Simulation summary

Crystal	Space group	System	Method	Mean transverse strain [%]
Cu2ZnGeTe4	I-42m	+1.5% uniaxial strain along [001]	GGA-PBEsol	-0.560
rhombohedral Ga$_{2}$O$_{3}$	R$\bar{3}$	+2.4% uniaxial strain along [0001]	GGA-PBEsol	-0.372
tetragonal TiCa$_{2}$SiO$_{6}$	P4/mmm	+0.5% uniaxial strain along [110]	GGA-PBEsol	-0.112
hexagonal Nb$_{2}$SrBa$_{3}$O$_{9}$	P6$_{3}$/mmc	-0.75% uniaxial strain along [1-100]	GGA-PBEsol	0.245
GeBiSb3Te7	P3m1	-0.8% uniaxial strain along [1-100]	rev-vdW-DF2	0.250
trigonal SnSi$_{2}$Ge$_{3}$	P3m1	+1% uniaxial strain along [0001]	GGA-PBEsol	-0.193
15R-ZnS	R3m	-3.6% uniaxial strain along [11-20]	GGA-PBEsol	1.058
tetragonal TiPbO$_{3}$	P4mm	+0.8% uniaxial strain along [001]	GGA-PBE	-0.145
trigonal SnHgSe$_{3}$	P3m1	+2.4% uniaxial strain along [11-20]	PBE+D3(BJ)	-0.759
rhombohedral ordered Ta$_{0.5}$Nb$_{0.5}$C	R$\bar{3}$m	+2% uniaxial strain along [11-20]	GGA-PBEsol	-0.474
tetragonal RuZrSr$_{2}$O$_{6}$	P4/mbm	+1% uniaxial strain along [110]	LDA	-0.270
Sc3InN4	R-3m	+0.8% uniaxial strain along [0001]	GGA-PBEsol	-0.152